First-principles data

PBEsol run on tetragonal Rb₂KInF₆, Ge(In), 1/4 substitution finished: net magnetic moment of the simulation cell (spin only) = 1 μ_B, highest spin magnetic moment among all atomic sites = 0.278 μ_B
HSE06 run on LaIrSbO₆ (P312, trigonal), F(O), 1/18 substitution finished: net magnetic moment of the simulation cell (spin only) = 2 μ_B, highest spin magnetic moment among all atomic sites = 0.674 μ_B